First-principles data

| compound | symmetry | theory | result |
|---|---|---|---|
| Ni2Fe (001) | Cmcm | r²SCAN | work function 5.01 eV |
| Al3Mo2Sr3 | Cmcm | r²SCAN | volume 30.6 Å³ per atom |
| Rh3CrO6 | Pbca | r2SCAN+U | density 7.55 g/cm³; energy above competing phases 3 meV/atom |
| Sn2InV9 (110) | Cmcm | r²SCAN | surface energy 1.60 J/m² |